With DFT (PBE), we obtain for the neutral C vacancy (5-fold site) in Al$_4$C$_3$ (No. 12) ((11$\bar{2}$0)-oriented, in-plane biaxial strain of +1.2%, supercell size 28 atoms) a mean outward shift of the defect site's first shell of neighbours of -0.005 Å and a largest shift of a host atom of 0.223 Å.
Calculations on a neutral Sb-on-Ga antisite (site 6 of 7) in Ga7AlP6Sb2 (Pm) (32-atom cell) with DFT (PBEsol) yield a mean outward shift of the defect site's first shell of neighbours of 0.276 Å and a largest shift of a host atom of 0.343 Å.